First-principles data

HSE06 run on Na2LiB5P2O14 (P2_1/m) finished: calculated direct band gap = 7.26 eV, bandgap calculated with spin–orbit coupling (SOC) = 7.26 eV
r2SCAN run on BaCo2P2 (I4/mmm) finished: K0 = 89 GPa
r²SCAN+U+rVV10 run on NaLiFeCl5 (C2/c) finished: formation energy per atom = -1.50 eV/atom
r2SCAN run on YPtIn (P-62m) finished: imaginary part of the interband dielectric function at 0.5 eV = 34, imaginary part of the interband dielectric function at 0.75 eV = 23, imaginary part of the interband dielectric function at 1 eV = 22, imaginary part of the interband dielectric function at 1.25 eV = 19, imaginary part of the interband dielectric function at 1.5 eV = 18, imaginary part of the interband dielectric function at 2 eV = 17
r2SCAN run on SrLa5Al3 (P6_3/mcm) finished: resistivity × MFP, worst axis = 40.9 ×10⁻¹⁶ Ω m²
r²SCAN+rVV10 run on CsTlPbBi2 (I-4m2) finished: ⟨ε2^inter⟩ (800–2500 nm) = 18
r2SCAN run on V5Ru6Zn (Cmmm) finished: V 3d projected DOS at the Fermi level (states/eV per V atom) = 1.13, Ru 4d projected DOS at the Fermi level (states/eV per Ru atom) = 0.38, Zn 3d projected DOS at the Fermi level (states/eV per Zn atom) = 0.009
r²SCAN+U run on Cu2RhO2(SeO4) (C2/c) finished: EFG Vzz (Cu) = 6.99 ×10²¹ V/m², asymmetry parameter of the electric field gradient at Cu = 0.71, absolute value of the nuclear quadrupole coupling constant of copper = 37.2 MHz, highest nuclear quadrupole resonance frequency of copper = 20.1 MHz, EFG Vzz (Rh) = -1.78 ×10²¹ V/m², asymmetry parameter of the electric field gradient at Rh = 0.23
r2SCAN run on Ag2V2O7 (C2/c) finished: hole effective mass along the b axis = 1.4 m₀, effective hole mass 7° away from the [10−1] direction = 6.7 m₀, effective hole mass 21° away from the [101] direction = 14 m₀
r2SCAN run on YTiRh2 (P4/mmm) finished: Fermi-level density of states = 0.70 per eV per atom
r²SCAN+rVV10 run on La4GeAs2Te (P2/m) finished: shear modulus = 37.8 GPa, Young's modulus = 95.0 GPa, Poisson's ratio ν = 0.26, density = 6.11 g cm⁻³, bulk modulus B = 65.3 GPa, universal anisotropy index (5G_V/GR + KV/KR − 6) = 1.3
r²SCAN+rVV10 run on SbSe (Imm2) finished: lightness in the CIE L*a*b* color space = 72, a* = 2, CIELAB yellow-blue coordinate b* = -8, C* value in CIELAB color space = 9
r2SCAN run on La2ZrIr3Ge4 (P-4m2) finished: unscreened free-carrier plasma energy ħω_p = 3.98 eV, minimum unscreened ħω_p over polarizations = 2.69 eV, energy of the lowest plasmon mode = 15.90 eV, solar absorptance of an opaque sample = 46 %, visible light transmittance of a 10 nm film = 31 %, hyperbolic bandwidth = 0.00 eV
r2SCAN run on LaAgGa (Pmma) finished: ⟨V_Bader⟩(La) = 24.2 Å³, ⟨V_Bader⟩(Ag) = 26.7 Å³, ⟨V_Bader⟩(Ga) = 23.4 Å³
r2SCAN run on TiCrB (C2/m) finished: total magnetic moment per atom = 0.00 μB/atom
r2SCAN run on Fe2CoAl8 (C2/m) finished: ⟨q_Bader⟩(Fe) = -3.11 e, ⟨q_Bader⟩(Co) = -4.11 e, ⟨q_Bader⟩(Al) = 1.29 e
r²SCAN+U run on Ce2Zr2O7 pyrochlore finished: logarithmic derivative of the magnetic moment with respect to volume = 0.07, bulk modulus B = 170 GPa
r²SCAN+rVV10 run on NiPtBi6 (C2/m) finished: ⟨V_Bader⟩(Ni) = 14.9 Å³, ⟨V_Bader⟩(Pt) = 24.6 Å³, ⟨V_Bader⟩(Bi) = 31.1 Å³
r2SCAN run on Ba3Rh2Au2 (C2/m) finished: nearest-neighbour Rh–Rh distance = 2.44 angstrom, shortest Rh–Au bond length = 2.78 angstrom, shortest Ba–Rh bond length = 3.14 angstrom
r²SCAN+rVV10 run on Cs2SbI5 (I4mm) finished: EFG Vzz (Cs) = 1.83 ×10²¹ V/m², asymmetry parameter of the electric field gradient at Cs = 0.54, absolute value of the nuclear quadrupole coupling constant of cesium = 0.152 MHz, highest nuclear quadrupole resonance frequency of cesium = 0.031 MHz, EFG Vzz (Sb) = -10.3 ×10²¹ V/m², asymmetry parameter of the electric field gradient at Sb = 0.00
HSE06 run on K2PmPuTe4 (P2/m) (remark: 4f levels left out) finished: calculated band-gap energy = 1.84 eV
r2SCAN run on Sc3Pd4Zn4 (Immm) finished: volume-normalized absorption cross section of a small nanosphere in water (400–700 nm) = 22 μm²/μm³, volume-normalized absorption cross section of a small nanosphere in water (700–1350 nm) = 4.1 μm²/μm³
r²SCAN+rVV10 run on C4H22Cl3NdO10 (P-1) finished: elastic constant C44 = 14.5 GPa, elastic constant C55 = 10.9 GPa, elastic constant C66 = 12.1 GPa, elastic constant C14 = 0.0 GPa, elastic constant C15 = -6.0 GPa, elastic constant C16 = -3.5 GPa
r2SCAN run on Ca3MoO6 (P21/c) finished: EFG Vzz (Mo) = -2.52 ×10²¹ V/m², asymmetry parameter of the electric field gradient at Mo = 0.69, absolute value of the nuclear quadrupole coupling constant of molybdenum = 1.34 MHz, highest nuclear quadrupole resonance frequency of molybdenum = 0.373 MHz